{"formula": "3C-SiC", "sg": "F-43m", "case": "interstitial P, charge +5", "xc": "r2SCAN + T-matrix", "remark": "not checked against measurements; the defect's scattering is probably a little low; a charged defect's resonance can depend on the cell's size", "lowest resonant phonon-scattering frequency (sharp or broad, from the scattering phase shifts) [THz]": 7.7}